Calculated properties

According to ωB97M-V/SMD//B3LYP-D4, the In-N bond-breaking step in wet etching of InN (modeled by the In(OH)$_{2}$(H$_{2}$O)-NHIn(OH)$_{2}$(H$_{2}$O) cluster) by liquid water (hydrolysis pathway, in pure water, 3 extra water molecules treated explicitly) (remark: this method missed its lab check; the metal has fewer neighbors than in many solids, so may react far more easily than its film; the metal may hold too few waters; ωB97M-V's barriers on metals are below measured ones; forms with a further bridge, which can be much lower, were left out) has a Gibbs energy barrier at 25 °C (largest rise from the reactants or any minimum reached first) of 56.3 kJ/mol and a log10 of the Eyring rate per bond in s⁻¹ (25 °C, in pure water) of 2.9.

According to r²SCAN, an α-In2Se3-type monolayer of Ga2SeTe2 (Se-Ga-Te-Ga-Te from the bottom) (the polar form is the one with its fourfold metal below, in a form with one fourfold metal, as in the polar form, but sheared, on the polar form's lattice) (remark: not checked against measurements; rough, as the gap is nearly or fully closed; the gap closes away from the polar form, so it's sensitive to the k-mesh; the polar form is unstable) has an energy relative to the polar form of -9.44 meV per 5-atom cell.

According to r²SCAN with HSE06 band edges, interstitial Ag in zinc-blende BP [F-43m] (in the growth that favours it most, with chemical potentials relative to the elements of 0 eV for Ag) (remark: a lower state may be missing; not checked against measurements) has a formation energy with Fermi level at valence band top (charge +1) of 7.05 eV and a formation energy with Fermi level in mid gap of 8.03 eV.

At the HISS level, an O vacancy near the interface of SiO2 on Si(111) (1.9 Å into the amorphous SiO2 from interface 1, at a site bonded to 2 Si) (remark: one site in one model; shallow levels aren't counted) shows a stable charge across the gap of Si of 0.00 e.

At the r²SCAN level, an extra Ti atom in amorphous Al2O3 (charge 0, mean over cells' lowest sites) (remark: a learned potential made the glass; charge or spin leaves the guest in some cells) shows a Bader charge of Ti of 1.46 e and a net spin moment of 2 μB.

According to RPBE//rev-vdW-DF2, (CH3)2NNH2 adsorbed on Ir(111) precovered with 7.8 CO per nm² (1.03 nm² cell) (remark: the same calculation in rev-vdW-DF2 missed its lab check on clean surfaces; the layer rearranges into a higher form than its reference, and a lower one may exist) has an adsorption energy (negative if bound) of 1.03 eV and a change in adsorption energy from the clean surface (positive if weaker) of 1.50 eV.

At the binary-encounter-Bethe (BEB) theory on G0W0 levels//ωB97X-D3(BJ) level, gaseous CrOF4 (name: tetrafluorooxochromium) (remark: not checked against measurements) shows a peak total electron-impact ionization cross section of 9.34 Å² and an electron energy at the peak of the ionization cross section of 118 eV.

According to optB88-vdW on rev-vdW-DF2 geometries, an ordered monolayer of the thiol C11H25NS (R-SH → RS* + ½ H2, R = 11-aminoundecyl) on bare Pt(111) substrate (remark: not checked against measurements; a small difference, which magnifies errors) has a reaction energy per added molecule (on going from 3.75 to 4.28 per nm², negative if favourable) of -2.3 eV and a reaction energy per added molecule (on going from 4.28 to 5.00 per nm², negative if favourable) of -2.1 eV.